Al$_{2}$SbP (I$\bar{4}$2d)
functional: r2SCAN and r2SCAN+rVV10
remark: signs depend on the cell's orientation
electro-optic tensor element r$_{41}$: 0.97 pm/V
electro-optic tensor element r$_{63}$: 0.91 pm/V

YAgSe$_{2}$ (P$\bar{4}$2$_{1}$m)
functional: r2SCAN meta-GGA
remark: signs depend on the cell's orientation
electro-optic tensor element r$_{41}$: -0.15 pm/V
electro-optic tensor element r$_{63}$: -0.05 pm/V